Calculated properties

hcp Ru(0001) / about 10 Å of melt-quenched Ta / hcp Ru(0001) junction, ground state among 3 small samples only, first-named layer at the bottom, close-packed rows parallel across the stack | GGA-PBEsol (remark: the same calculation in r2SCAN missed its lab check; a learned potential made the glass; the parted faces rebuild) | work of separation with relaxation, at the weakest rigid cut 4.94 J m-2
Al [Fm-3m], (111) cleavage with Y replacing Al atoms at the fracture plane, Y areal density 3.63 nm⁻², i.e. 1 per 4 in-plane primitive cells, uncharged cell, interlayer spacing 2.30 Å at the cut | PBEsol on rescaled r²SCAN geometries (remark: not checked against measurements) | energy per unit cross-sectional area to cleave into two relaxed surfaces 1.866 J m-2
Co [P63/mmc], (0001) cleavage with Al replacing Co atoms at the fracture plane, Al areal density 4.78 nm⁻², i.e. 1 per 4 in-plane primitive cells, uncharged cell, interlayer spacing 1.98 Å at the cut | GGA-PBEsol (remark: not checked against measurements) | energy per unit cross-sectional area to cleave into two relaxed surfaces 4.65 J m-2
Al3Nb [I4/mmm], cleavage along the (110) plane, D022 structure, cut between atomic planes 1.35 Å apart, with Al outermost on one side and Nb and Al on the other | r²SCAN (remark: not checked against measurements; r2SCAN probably overstates the clean faces' magnetism) | relaxed work of separation W_sep in the 1×1 surface cell (both surfaces combined) 3.95 J m-2 | unrelaxed cleavage energy (total for both faces) 4.54 J m-2 | ideal cleavage strength (rigid separation) 32.1 GPa | opening δ at σ_max 0.65 Å | unrelaxed work of separation per bond broken 0.55 eV